crystal  symmetry  functional  remark  result  observed
CsIn7S9  #59  r2SCAN+rVV10  -  highest phonon frequency 362 cm-1; mean phonon frequency 176 cm-1; Debye temperature of the mean phonon frequency 338 K; widest phonon gap 16 cm-1; zero point energy 32.7 meV/atom; isochoric specific heat at 298 K 0.321 J/(g K)  -
21H-SiC  P3m1  r2SCAN  -  highest phonon frequency 978 cm-1; highest longitudinal phonon frequency at gamma 978 cm-1; mean phonon frequency 602 cm-1; Debye temperature of the mean phonon frequency 1156 K; widest phonon gap 107 cm-1; zero point energy 112.0 meV/atom  SiC (3C, F-43m): zone-centre LO phonon 972.7 cm⁻¹ (zero-pressure intercept of fit to pressure data, Raman scattering), Debye temperature 1200 K
C3H4N4  #2  r2SCAN+rVV10  -  highest phonon frequency 3374 cm-1; highest longitudinal phonon frequency at gamma 3374 cm-1; mean phonon frequency 1104 cm-1; Debye temperature of the mean phonon frequency 2118 K; widest phonon gap 1435 cm-1; zero point energy 205.3 meV/atom  -
Gd2V2O7  #227  r2SCAN+U  has imaginary modes; may be too low, without LO-TO splitting  highest phonon frequency 744 cm-1  -